DFT results

Task: estimate the RPBE ΔSCF on r2SCAN+rVV10 geometries result for a surface Mo atom (bonded to O and 10 Mo, and to N of the adsorbate; 0.9 Å below the adsorbate-free surface's top heavy atom; one of 2 alike) beside intact adsorbed Hf(NMe2)4 on half-monolayer (2×1) phase of O in triply coordinated sites on Mo(110) (coverage 0.89 per nm²) (remark: its lab check passed, but had no case like this; partly dissociated, with a bond stretched by over 18%; at best metastable, as a reacted form is lower).
Answer: Fermi-referenced Mo 3d5/2 XPS binding energy calibrated to a single measured peak 228.05 eV and Mo 3d5/2 relative binding energy (substrate line set to zero) 0.15 eV

Q: What does RPBE ΔSCF on r2SCAN+rVV10 geometries give for a Mo atom (in F5Mo; bonded to 5 F, and to Co of the surface) of the adsorbed product of the step MoF6 → MoF5* + F* on bare Co(0001) (coverage 1.19 per nm²) (remark: its lab check passed, but had no case like this; its calibration, in a metal, may not carry over; the product may have lower forms; about the mean of a spin-split line; less sure for a transition metal in a compound)?
A: The Fermi-referenced Mo 3d5/2 XPS binding energy calibrated to a single measured peak is 229.38 eV.